hybrid DFT (HSE06) run on Ta2Ir2GaAs (I-42d) finished: computed least direct gap = 1.43 eV
hybrid DFT (HSE06) run on NaCaAlTeO6 (P312) finished: computed least direct gap = 5.53 eV